crystal & case & theory & remark & result \\
\hline
clean cubic TaN(100) in a distorted geometry & surface Ta atom (bonded to 5 N, and to Cl of the adsorbate; 0.6 Å below the adsorbate-free surface's top heavy atom; one of 5 alike) beside intact adsorbed Si2Cl6, coverage 0.65 per nm² & RPBE ΔSCF on r2SCAN+rVV10 geometries & its lab check passed, but had no case like this; the thin slab distorts; the surface is metastable, as it has a lower form; partly dissociated, with a bond stretched by over 18%; the slab is probably too thin, so it may be 0.4 eV off; its calibration, in a metal, may not carry over & E$_{B}$(Ta 4f7/2) (E$_{F}$ = 0, calibrated to one experimental line) 23.84 eV \\
bare (110)-oriented tantalum surface & surface Ta atom (bonded to 10 Ta, and to C and F of the adsorbate; 0.1 Å above the adsorbate-free surface's top heavy atom; one of 3 alike) beside reacted hexafluorobutadiene (split into 4 × F (on Ta) and C4F2 (on Ta)), coverage 0.81 per nm² & RPBE ΔSCF on r2SCAN+rVV10 geometries & its lab check passed, but had no case like this; other products may be lower & E$_{B}$(Ta 4f7/2) (E$_{F}$ = 0, calibrated to one experimental line) 22.25 eV; Ta 4f7/2 CLS relative to the substrate component 0.69 eV \\